According to hybrid DFT (HSE06), Bi1 O1 S2 Y1 [P4/nmm] has a calculated Eg (direct) of 1.14 eV and a calculated band gap with SOC of 0.52 eV.

According to hybrid DFT (HSE06), O5 Sc2 Zr1 [Cmcm] has a calculated Eg (direct) of 6.32 eV.